First-principles data

## non-crystalline TeO2, reaction Te-O + H2O → Te-OH + H-O of one molecule with one Te-O bond, before reaction, molecule next to a 1.86 Å scissile bond chosen as representative, where the attacked tellurium has 4 O ligands and the leaving oxygen binds 2 Te at 156° to the bond
r2SCAN+rVV10 results
remark: a learned potential made the glass
Bader charge on Te at the site of attack: 2.36 e
net atomic charge of the leaving O from Bader analysis: -1.22 e
Bader charge on the O atom of the molecule: -1.34 e
AIM charge on the hydrogen atom being transferred: 0.65 e